the formation of H3Si–CHCl–SiF3 from CHCl and H3Si–SiF3 by insertion was studied in OrbMol (a learned potential, on PBE0 structures), where its ΔE‡_ins equals -21.56 kJ/mol, its reaction energy E_rxn equals -404.79 kJ/mol and its S–T splitting of the inserting fragment equals 23.38 kJ/mol.